We ran M11-L on orthorhombic FeB$_{4}$ (Pnnm) (biaxially strained by -3% in the (001) plane) and found that its mean density of states in a window of roughly ±0.2 eV centred on E$_{F}$ is 0.283 states/eV per atom. When rhombohedral Zn$_{7}$Se$_{6}$Te (R3m) is calculated with PBEsol, the electron band mass is 0.08 m0.